Calculated properties

Within r2SCAN meta-GGA, Zn substituting for Ni at the Σ3 (111)[1-10] symmetric tilt grain boundary in CsCl-type NiAl (7.04 solute atoms per nm²) is found to have a nearest-neighbour Zn–Ni spacing (minimum) of 2.36 Å, a nearest-neighbour Zn–Al spacing (minimum) of 2.56 Å, a zinc solute charge by Bader partitioning of -0.77 e and a grain boundary expansion relative to the clean boundary, measured along the boundary normal of 0.28 Å.